DFT results

r2SCAN meta-GGA predicts that interstitial hydrogen in 3C-silicon carbide (3C, q = +1, Cs symmetry) has a H-C bond distance at the defect site of 1.114 Å and a total magnetic moment (spin contribution) of 0 Bohr magnetons.